| Formula | Space group | experiment | Functional | Mass per unit volume [g/cm3] | E_hull (compound itself excluded from the hull) [meV atom⁻¹] |
|---|---|---|---|---|---|
| Cd₂Mn₃O₈ (cadmium manganese oxide) | C2/m | - | r²SCAN+U | 5.86 | -42 |
| tetragonal TiSrO₃ | - | TiSrO3 (isometric, Pm-3m): density 5.13 g/cm³ (single crystal) | r²SCAN+U | 5.10 | -47 |